DFT results

| formula | theory | Ir-O distance (new bond in the first product) [Å] | Ir-O Mayer bond order (new bond in the first product) | Hirshfeld charge on the Ir in the first product [e] | H-Cl distance (new bond in the second product) [Å] | H-Cl Mayer bond order (new bond in the second product) |
|---|---|---|---|---|---|---|
| the gas-phase protolysis IrCl3 + CH3CH(CH3)OH → Ir(CH3CH(CH3)O)Cl2 + HCl | ωB97X-D3(BJ) | 1.80 | 1.17 | 0.28 | 1.28 | 0.99 |